DFT results

gaseous SiH3(SH) (name: (sulfanyl)silane) was studied in binary-encounter-Bethe (BEB) theory on Hartree-Fock orbitals with an ωB97M-V threshold (remark: not checked against measurements), where its total cross section for ionization by electron impact at 10 eV equals 0.00862 Å², its total cross section for ionization by electron impact at 12 eV equals 0.374 Å², its total cross section for ionization by electron impact at 15 eV equals 1.42 Å², its total cross section for ionization by electron impact at 20 eV equals 3.57 Å², its total cross section for ionization by electron impact at 30 eV equals 6.35 Å² and its total cross section for ionization by electron impact at 50 eV equals 8.16 Å².